First-principles data

formula; space group; case; method; remark; result
Al-terminated C2/m CuAl(001) roughened by a half-monolayer strip of its own atoms between two straight steps; -; cut with its top layer 0.22 Å above the next (Al) layer, termination variant 1, steps about 12.0 Å apart, 97 Å² surface cell, cell with β = 125°; r2SCAN + Boltzmann transport; "this method missed its lab check on pure metals; the bare face reconstructs in a wider cell"; "surface diffuseness 1 − p (0 = fully specular) 0.716; dρ/d(1/t) per surface in the thick-film limit, averaged over transport directions 16.78 μΩ cm nm; Δρ·d per surface (thick-film limit, current along [010], parallel to the steps) 7.68 μΩ cm nm; Δρ⊥·t per surface in the large-thickness limit (current across the steps, along [100]) 25.66 μΩ cm nm"
O vacancy near the interface of nitrided SiO2 on Si(001); -; 1.2 Å into the amorphous SiO2 from interface 1, total charge 0, reaction: Si-Si + H2 → Si-H + H-Si; HSE06; "one path at one site in one model; not checked against measurements"; "initial-state energy, EIS, with the lone neutral site and H2 in the gas phase as the energy zero 0.07 eV; transition-state energy, ETS, with the bare neutral site and H2 in the gas phase as the energy zero 2.43 eV; formation energy of the final state from the neutral site and gas-phase H2 0.26 eV"
substrate-free Hf0.5Zr0.5O2 film with a thickness of 6 cation layers, cut parallel to the (010) plane of the polar Pca21 crystal; -; polarized along c, alternating planes of hafnium and zirconium, 2 oxygen per 27 Å² of each face exchanged one-to-one for NH; r2SCAN+rVV10; not checked against measurements; "mean bond length of N bound to 4 cations (inside the film) 2.11 Å; mean Bader charge of N bound to 4 cations (inside the film) -1.63 e"
cyclo[CCCH2CH2CH(O)CH] adsorbed on W(110); -; -; rev-vdW-DF2; -; "minimum adsorbate–surface O–W distance 2.12 angstrom; minimum adsorbate–surface C–W distance 2.12 angstrom; internal O-C bond length of the adsorbate 1.47 angstrom; longest C-C bond length in the adsorbate 1.56 angstrom"
SiC; P63mc, hexagonal; carbon recoil atom, 4H polytype, PKA on one of the inequivalent sites with 4 Si nearest neighbors, 192-atom supercell at 0 K, recoil toward a bonded neighbor about 3° off that bond axis, 3° from the closest bond direction, 68° from the c axis, impact parameter 0.1 Å with the Si atom 1.9 Å ahead, single trajectory at a PKA energy of 42.8 eV; r2SCAN molecular dynamics; -; "elapsed time t at peak PE 50.4 fs; PKA displacement magnitude Δr at maximum E_pot 1.64 angstrom; d_min(C–C) reached in the cell 1.70 angstrom; shortest C-Si interatomic distance in the supercell during the trajectory 1.03 angstrom; d_min(Si–Si) reached in the cell 1.86 angstrom"
the gas-phase reaction ZrCl3(NHEt) → ZrHCl3 + HN=CHMe; -; -; PBE0-D3(BJ); not checked against measurements; "ΔrH(298 K) 232.1 kJ mol⁻¹; ΔS of reaction at T = 298 K and p = 1 bar 157 J/(mol K)"
the aqueous oxidation of the Si-C bond of Si(OH)3-CH2SiH3 (a cluster model of SiC or SiCO) by HO2⁻; -; 3 further explicit waters, etchant at 1 mol/L, multistep oxidation; ωB97M-V/SMD//B3LYP-D4; "this method missed its lab check; probably too high, as this functional overestimates saddles with a long O-O bond"; electronic energy of the second transition state relative to the separated reactants (C-O forms, Si-C breaks, O-O breaks and H transfer) 47.1 kJ/mol
diffusion of the Al vacancy along the coincidence interface of NiAl(110) with Ta-terminated WC-type TaN(0001); -; surface cell ratio 13:20, misorientation 16.1°, ε1 = 1.5% and ε2 = -0.6% in TaN; RPBE; "the same calculation in r2SCAN missed its lab check; an idealized interface; may depend on the cell's width"; E_segr vs the same defect in bulk NiAl (<0 = bound) -1.15 eV